Calculated properties

formula  space group  system  theory  remark  surface energy [J m-2]
tetragonal CsAgCl₂  -  (100) surface plane, 12.4 Å film  WC  doubtful: it includes the strain energy of another functional's geometry  0.19
Ba₂SbSnP  P2₁/m, No. 11  (100) surface plane, 14.7 Å film  r2SCAN  -  0.30
LiMgCl₂Br  P2₁/m, No. 11  (100) surface plane, 12.5 Å film  AM05  -  0.22
Hf₅NbRh₄  P4/mmm, No. 123  (110) surface plane, 4.7 Å film  r2SCAN  -  1.75
LaPdAuIn  R3m  (11-20) surface, 7.1 Å film  HSE06  doubtful: it includes the strain energy of another functional's geometry  0.93
AgInSn  R3m  (11-20) surface, 8.4 Å film  optB88-vdW  doubtful: it includes the strain energy of another functional's geometry  0.38
W4Mn  I4/m  (100) surface, 10.3 Å film  r2SCAN+rVV10  doubtful: it includes the strain energy of another functional's geometry  3.78
Hf₂ZnIn  P4/mmm, No. 123  (110) surface plane, 4.3 Å film  PET-OMAD-S (machine-learned potential)  -  1.59
MnCo₄  I4/m, No. 87  (101) surface plane, 8.7 Å film  optPBE-vdW  doubtful: it includes the strain energy of another functional's geometry  2.55
ordered W₁.₅Mo₁.₅Al  R32, No. 155  (101̄0) surface plane, 6.0 Å film  LDA  doubtful: it includes the strain energy of another functional's geometry  3.50
TiTa  Cmmm, No. 65  (100) surface plane, 6.9 Å film  HSE06  doubtful: it includes the strain energy of another functional's geometry  2.36
GaAl₂As₂Sb  Imm2, No. 44  (010) surface plane, 6.2 Å film  r2SCAN  -  0.88
Pd₈AgZn₂  Immm, No. 71  (010) surface plane, 10.3 Å film  PET-OMat-S (machine-learned potential)  -  1.33
AgAlS₂  Pna2₁, No. 33  (100) surface plane, 6.6 Å film  r2SCAN  -  0.31
BaRu₂O₈  C2/m, No. 12  (110) surface plane, 14.1 Å film  HSE06  doubtful: it includes the strain energy of another functional's geometry  0.00
α-LiMgN  F4̄3m, No. 216  (110) surface plane, 5.3 Å film  r2SCAN+rVV10  doubtful: it includes the strain energy of another functional's geometry  1.69
BeZnS₂  Pmn2₁, No. 31  (100) surface plane, 10.8 Å film  HSE06  -  0.47
Nb5W3  P4/mmm  (110) surface, 4.5 Å film  HSE06  doubtful: it includes the strain energy of another functional's geometry  2.87
In₄AlP₄Sb  I4̄m2, No. 119  (100) surface plane, 8.4 Å film  MS0  doubtful: it includes the strain energy of another functional's geometry  0.63
Ba₂Cu₂HfS₅  C2/m, No. 12  (010) surface plane, 3.9 Å film  r2SCAN  -  0.47
Fe₂Co₃Pt₅  P4/mmm, No. 123  (110) surface plane, 3.8 Å film  PET-OMat-S (machine-learned potential)  -  2.11
V₂SiN₂S₂  P6̄m2, No. 187  (112̄0) surface plane, 6.0 Å film  PBEsol  -  1.82
Ca₄Pt₂Pd  R3̄m, No. 166  (101̄1) surface plane, 8.3 Å film  LDA  doubtful: it includes the strain energy of another functional's geometry  0.97
Ti₃Al₇  C2/m, No. 12  (110) surface plane, 7.5 Å film  EAM (force field)  -  1.14
Tl3ClBr2  Immm  (010) surface, 13.0 Å film  r2SCAN  -  0.08
TaNbNi  Fddd, No. 70  (100) surface plane, 6.3 Å film  SG4  doubtful: it includes the strain energy of another functional's geometry  2.77
CaMgIn  Pnma, No. 62  (001) surface plane, 8.7 Å film  PBEsol  -  0.84
La2OSe2  Cmc21  (110) surface, 12.0 Å film  optPBE-vdW  doubtful: it includes the strain energy of another functional's geometry  1.01
Pt₃CuAl₆  P3m1, No. 156  (112̄0) surface plane, 6.3 Å film  optB88-vdW  doubtful: it includes the strain energy of another functional's geometry  1.42
BaSrNCl  R3m, No. 160  (112̄0) surface plane, 15.7 Å film  r2SCAN+D4+SOC  -  0.68
Zr₅In₃  Fmmm, No. 69  (110) surface plane, 7.6 Å film  PET-OMAD-S (machine-learned potential)  -  1.43
ordered In₀.₅Ga₀.₅S  P2₁/m, No. 11  (100) surface plane, 12.7 Å film  HSE06  -  0.08